Calculated properties

Within a fit to the RPA's screening (on r2SCAN's bands), palladium phosphide sulfide in Pbcn is found to have a screening wave vector of 1.33 Å⁻¹.

Sc2TeSe2 in Immm was studied in a fit to the RPA's screening (on r2SCAN's bands), where its screening wave vector equals 1.22 Å⁻¹.

Within a fit to the RPA's screening (on r2SCAN's bands), chalcopyrite copper indium telluride is found to have a screening wave vector of 1.15 Å⁻¹.

orthorhombic BeSiN2 in Pna21 was studied in a fit to the RPA's screening (on r2SCAN's bands), where its screening wave vector equals 1.49 Å⁻¹.